[r2SCAN on r2SCAN+rVV10 geometries] amorphous InGaZnO4 with 6.9 OH groups/nm², Si atom (in a molecule with no bond to the surface; bonded to 3 H and N) of intact adsorbed SiH3(NiPr2), coverage 0.86 per nm² (remark: one small patch, and a learned potential made the glass; the surface is metastable, as it has a lower form): Bader charge of Si (ground state) = 2.73 e, Bader charge of Si (with the core hole, counting its charge) = 2.05 e, adsorbate's gain of Bader electrons with the core hole (which overstates the charge transfer) = 0.09
[r2SCAN on r2SCAN+rVV10 geometries] Si0.5Ge0.5(100)-(2×1) with the dangling bond of every dimer atom saturated by one Cl, surface Si atom (bonded to 3 Ge, and to O of the adsorbate; 3.3 Å below the adsorbate-free surface's top heavy atom) beside reacted RuO4 (split into O2Ru (on Ge and Si), O (on Ge and Si) and O (on Si)), coverage 0.82 per nm² (remark: one random arrangement of the alloy; other products may be lower): Bader charge of Si (ground state) = 1.09 e, Bader charge of Si (with the core hole, counting its charge) = 0.34 e
[r2SCAN on r2SCAN+rVV10 geometries] hydroxylated α-Al2O3(0001) surface with 15.3 bridging OH groups per nm², Si atom (in Cl4Si2; bonded to 3 Cl and Si) of the adsorbed product of the step O-H* + O-Si(SiCl3)Cl2* → (O)2Si(SiCl3)Cl* + HCl (earlier: Si2Cl6 binds at O-H and loses Cl as HCl; SiCl3 = trichlorosilyl), coverage 0.73 per nm² (remark: the product may have lower forms): Bader charge of Si (ground state) = 1.86 e, Bader charge of Si (with the core hole, counting its charge) = 1.33 e, adsorbate's gain of Bader electrons with the core hole (which overstates the charge transfer) = 0.18
[r2SCAN on r2SCAN+rVV10 geometries] bare NiSi(010), in the setting Pnma, whose b is the shortest axis, surface Si atom (bonded to 4 Ni and Si, and to O of the adsorbate; 0.1 Å above the adsorbate-free surface's top heavy atom; one of 2 alike) beside intact adsorbed Ti(OiPr)4, coverage 0.44 per nm² (remark: the thin slab distorts; the surface is metastable, as it has a lower form; partly dissociated, with a bond stretched by over 18%): Bader charge of Si (ground state) = 0.87 e, Bader charge of Si (with the core hole, counting its charge) = 0.20 e, range of the initial-state Si 2p3/2 shifts over the like atoms (highest less lowest) = 0.08 eV
[r²SCAN] 4H-SiC in P63mc, No. 186, vanadium incorporated on the silicon sublattice neighboring interstitial fluorine, 4H polytype, charge 0, on the Si site with 4 C at 1.89 to 1.90 Å: Bader charge of Si (mean over 2 atoms 3.9 Å from the defect's centre) = 2.72 e, Bader charge of Si (one atom 4.5 Å from the defect's centre) = 2.74 e, Bader charge of Si (mean over 2 atoms 4.7 Å from the defect's centre) = 2.75 e
[r2SCAN on r2SCAN+rVV10 geometries] OH/H-terminated Si(100)-(2×1) (one of each per dimer, all OH on the same side of the dimer row), surface Si atom (bonded to O and 2 Si, and to I of the adsorbate; 0.8 Å below the adsorbate-free surface's top heavy atom) beside reacted HI (split into I (on Si) and H (on Si)), coverage 0.85 per nm² (remark: the surface is metastable, as it has a lower form; other products may be lower): Bader charge of Si (ground state) = 1.21 e, Bader charge of Si (with the core hole, counting its charge) = 0.34 e
[r2SCAN on r2SCAN+rVV10 geometries] adsorbate-free β-Si3N4(0001), surface Si atom (bonded to 3 N, and to N of the adsorbate; 0.2 Å below the adsorbate-free surface's top heavy atom) beside intact adsorbed SiMe3(NHSiMe3), coverage 0.67 per nm² (remark: the surface is metastable, as it has a lower form; at best metastable, as a reacted form is lower): Bader charge of Si (ground state) = 3.03 e, Bader charge of Si (with the core hole, counting its charge) = 2.89 e